Computed values

When a neutral Ta-on-W antisite in Zr2TaWC4 in P2/m (32-atom cell, from the pure elements) is calculated with r2SCAN+SOC (remark: doubtful: it includes the strain energy of another functional's geometry), the energy of formation is -1.74 eV.
We ran PBEsol on CsVS2 in C2/c and found that its average volume per atom is 28.9 Å³/atom.
When a Ca substitutional on Na in NaLa2RuO6 in P21/c (on 1 of 4 sublattice sites) is calculated with r2SCAN (remark: not the ground state), the substitutional energy is -2.51 eV.
We ran optB88-vdW on La6SnGe in P4/mmm and found that its D(E) averaged from about 0.4 eV below to about 0.4 eV above EF is 1.171 states/eV per atom.
When MoWPd2Pt2 in Pmm2 is calculated with EAM (force field), the average volume per atom is 15.8 Å³/atom.
When IrCoGa2 in Fm-3m is calculated with PBEsol+DMFT, the long-time d-shell moment in the paramagnet (maximum over sites) is 0.345 Bohr magnetons and the max. d-shell μ_inst is 1.408 Bohr magnetons.
When Mg3Y3Ir2Al in P31m is calculated with AM05, the D(E) averaged from about 0.4 eV below to about 0.4 eV above EF is 0.619 states/eV per atom.
We ran OFR2 on RbO2F2 in C2/m and found that its D(E) averaged from about 0.2 eV below to about 0.2 eV above EF is 0.871 states/eV per atom.
When the (001) surface of WRh2 in I41/amd (11.5 Å film) is calculated with PBEsol, the γ_surf is 3.48 J m-2.
When SrPb2Br6 in C2/m is calculated with rVV10, the average electron effective mass is 0.43 m_e.
We ran r2SCAN on the (010) facet of MgCd4Se5 in Cm (film thickness 8.6 Å) and found that its theoretical band gap Eg is 2.06 eV.
We ran r2SCAN on neutral Mg on the Sr site in BaSrMgTaO6 in F-43m (40-atom supercell, referenced to the pure elements) and found that its energy of formation is 2.70 eV.